Simulation summary

MoO₂Cl₂ on Mo(110) with one threefold-hollow O per two surface Mo atoms in a (2×1) arrangement, coverage 0.89 per nm², intact by rev-vdW-DF2 (remark: partly dissociated, with a bond stretched by over 18%) => minimum Mo–Mo bond length, adsorbate to surface 2.65 Å